At the LAK on r2SCAN geometries level, an O atom (bonded to 2 In and 1 Ga; 3.21 Å from the defect) at interstitial H (charge +1; as a hydroxyl; nearest metals In at 2.7 Å, In at 2.8 Å, Zn at 2.9 Å, In at 3.2 Å and In at 3.6 Å) in InGaZnO<sub>4</sub> (amorphous, low density, 4.75 g/cm³) (remark: such values missed their lab check; a learned potential made the glass; includes a lasting rearrangement of the glass) shows a quadrupole coupling C_Q of ¹⁷O of 3.66 MHz.